compound	case	theory	remark	isotropic part of the ¹¹⁵In hyperfine tensor [MHz]	principal hyperfine parameter Aii of ¹¹⁵In (smallest in magnitude) [MHz]	intermediate-magnitude principal value of the ¹¹⁵In hyperfine tensor [MHz]	A_max(¹¹⁵In) (hyperfine principal value of largest magnitude) [MHz]
amorphous InGaZnO4 generated with a cooling rate of 3 K/ps	In atom (neighbours O at 2.15, 2.16, 2.19, 2.19, 2.26 and 2.35 Å; nearest metal In at 3.30 Å; 4.85 Å from the defect) at an O vacancy (charge +1; the missing O was bonded to 1 In, 1 Ga and 2 Zn; nearest metals In at 1.7 Å, Ga at 2.0 Å, Zn at 2.3 Å, Zn at 2.6 Å and Ga at 3.5 Å)	r²SCAN	not checked against measurements; a learned potential made the glass; this method's Ga and In couplings were 30 to 70% too small in two measured radicals; the isotropic part lacks core polarization; this form is never the stable one in HSE06	57.8	57.2	57.2	58.9